crystal, space group, functional, result
Mg2ZnS3(010) slab, "Cc, #9", r2SCAN+rVV10, surface energy γ 0.71 J/m^2
MgGa2GeN4, "I-42m, #121", "r2SCAN with the gap of HSE06, with independent particles", Im(ñ) of the film at 532 nm 0.00; real part of the film's complex refractive index at 532 nm 2.26
Hf3Sb, I-4, "r2SCAN, with independent particles", Im(ñ) of the film at 365 nm 2.24; real part of the film's complex refractive index at 365 nm 2.45
Sr4CdTl3(100) slab, "I4/mmm, #139", PBEsol, surface energy γ 0.58 J/m^2